A Pt(Ir) center in rhombohedral W3Mo3RuIr (R3, no. 146) (1 out of 4) was studied in HSE12, where its density of states within about 0.4 eV of the Fermi energy equals 0.678 states/eV per atom.

Within r2SCAN meta-GGA, a (001) surface slab of Nb2W (with a thickness of about 10 Å) is found to have a calculated energy band gap of 0.00 eV.

cubic PtPS (P213, no. 198) was studied in DFT (PBEsol), where its minimum optical phonon frequency ω_min at the Γ point (imaginary modes negative) equals 97.02 cm-1.

Within DFT (PBEsol), a neutral Vac(La) center in monoclinic La2WO6 (P21/c, no. 14) (36-atom supercell) is found to have a maximum local spin moment of 0.548 Bohr magnetons.

Within DFT (PBEsol), a neutral Vac(Ta) center in tetragonal Hf3TaRu2 (P4/mmm, no. 123) (24-atom supercell) is found to have an average displacement of first-nearest-neighbor atoms away from the defect site of -0.020 Å and a maximum displacement of a host atom from its unrelaxed position of 0.062 Å.

orthorhombic UCdO4 (Cmmm, no. 65) was studied in HSEsol, where its calculated smallest direct gap equals 3.973 eV.

The (100) surface plane of tetragonal MgNi2Si2 (I4/mmm, no. 139) (7.6 Å thick film) was studied in HSE12s, where its work function Φ equals 4.63 eV.

Within DFT (PBEsol), triclinic TlCrBF6 (P1, no. 1) is found to have an atomic volume of 17.6 Å³ per atom.

Within HSE06 hybrid DFT, tetragonal TiPtPd2 (P4/mmm, no. 123) is found to have a calculated energy band gap of 0.00 eV.

monoclinic ordered Sc2Ni3Sn0.5Ge1.5 (Pm, no. 6) was studied in BEEF-vdW, where its ΔHf equals -0.60 eV per atom.

Within PBEsol+D3(BJ), a neutral Vac(O) center (site 4 of 4) in rhombohedral MgCd3Zn2O6 (R3, no. 146) (24-atom host supercell, chemical potentials taken from the elemental phases) (remark: doubtful: it includes the strain energy of another functional's geometry) is found to have a formation energy of 2.82 eV.

Within HISS, a (110) surface slab of Ir2ZnAl (thickness ~13 Å, Co replacing the outermost Ir atoms) is found to have a spin polarisation in the vicinity of the Fermi level of -1.11 % and a maximum local spin moment of 1.834 Bohr magnetons.

Within DFT-LDA, the (010) surface plane of orthorhombic Hf3Zr6N (Cmc21, no. 36) (8.4 Å thick film) is found to have a work function Φ of 3.74 eV.

Within DFT (PBEsol), tetragonal Hf3RuZn2 (P4/mmm, no. 123) is found to have a calculated energy band gap of 0.00 eV.

Within r2SCAN meta-GGA, hexagonal Ti4Cu3 (P6/mmm, no. 191) is found to have a compression modulus of 137 GPa.

Within SevenNet-0 (machine-learned potential), RuIr2Cu2Al4 (I-4m2) (remark: without LO-TO splitting) is found to have a highest Γ-point phonon frequency of 355 cm-1.

Within DFT-LDA, the (010) surface plane of orthorhombic AuCu5 (Cmmm, no. 65) (11.0 Å thick film) (remark: doubtful: it includes the strain energy of another functional's geometry) is found to have a surface energy of 2.37 J m⁻².

Within r2SCAN+rVV10, a neutral Pb(I) center (next to 1 Mn and 2 Pb) in monoclinic PbMn2I6 (C2/m, no. 12) (36-atom host supercell, chemical potentials taken from the elemental phases) is found to have a formation energy of 3.28 eV.

A Hf(Nb) center (14-fold site) in trigonal ordered Ta0.5Nb0.5W1.75Mo0.25 (P3m1, no. 156) (1 out of 6) was studied in r2SCAN meta-GGA, where its density of states within about 0.4 eV of the Fermi energy equals 0.497 states/eV per atom.

A Mg(Zn) center (next to 3 S and 1 Te) in rhombohedral Zn3S2Te (R3m, no. 160) (1 out of 12) was studied in PBE0-1/3, where its calculated maximum bandgap in the neighbourhood of the Fermi energy equals 2.658 eV and its calculated electronic gap between occupied and empty levels equals 2.658 eV.

Within r2SCAN+D3(BJ)+SOC, a sheet of HfZrS4 (C2/c) (1 layer) is found to have an E_vac − E_CBM of 5.17 eV.

A neutral Vac(Ta) center in orthorhombic TaIr5 (Cmmm, no. 65) (Ta-rich case, periodic cell with 36 atoms) was studied in HSE06 hybrid DFT (remark: doubtful: it includes the strain energy of another functional's geometry), where its formation energy equals 5.97 eV.

A Cu(Ir) center in D019 WIr3 (1 out of 18) was studied in HSE12s, where its density of states within about 0.4 eV of the Fermi energy equals 0.448 states/eV per atom.

monoclinic ZrMo3C2N2 (C2/m, no. 12) was studied in r2SCAN meta-GGA, where its shortest interatomic distance equals 2.127 Å.